Calculated properties

[DFT-r2SCAN] TaMo4 [I4/m], +1.2% biaxial strain in the (001) plane: lowest Γ-point phonon frequency excluding acoustic modes (imaginary reported as negative) = 149.8 cm⁻¹
[DFT-HSE06] SrMgZnGa2 [I-4m2, no. 119], P = 4 GPa: lowest Γ-point phonon frequency excluding acoustic modes (imaginary reported as negative) = 100.8 cm⁻¹
[MACE-MPA-0 (machine-learned potential)] BaAsO3 [Fm-3m, no. 225]: lowest Γ-point phonon frequency excluding acoustic modes (imaginary reported as negative) = -213.6 cm⁻¹
[MACE-MPA-0 (machine-learned potential)] Hg3ZnSeTe3 [Pm, no. 6]: lowest Γ-point phonon frequency excluding acoustic modes (imaginary reported as negative) = 20.05 cm⁻¹
[GFN1-xTB (tight binding)] Al3P2As [Imm2, no. 44]: lowest Γ-point phonon frequency excluding acoustic modes (imaginary reported as negative) = 87.78 cm⁻¹
[DFT-r2SCAN] CuNiCo4 [F-43m, no. 216]: lowest Γ-point phonon frequency excluding acoustic modes (imaginary reported as negative) = 62.94 cm⁻¹
[PET-OMAD-S (machine-learned potential)] In2AlBAs4 [Amm2, no. 38], P = 4 GPa: lowest Γ-point phonon frequency excluding acoustic modes (imaginary reported as negative) = 28.39 cm⁻¹
[DFT-HSE06] VPt [P4/mmm, no. 123], +1% strain applied along the [001] axis: lowest Γ-point phonon frequency excluding acoustic modes (imaginary reported as negative) = 170.4 cm⁻¹